{"formula": "the reaction MoCl5(g) + 13/2 SiH2I2(g) → MoSi2(s) + 5/4 SiCl4(g) + 13/4 SiI4(g) + 13/2 H2(g)", "xc": "rev-vdW-DF2", "remark": "this method missed its lab check, putting depositions too far uphill", "electronic reaction energy ΔE_r [eV]": -5.07, "free energy change of the reaction at 200 °C, 1 bar of each gas [eV]": -6.19, "free energy change of the reaction at 300 °C, 1 bar of each gas [eV]": -6.39, "free energy change of the reaction at 400 °C, 1 bar of each gas [eV]": -6.59}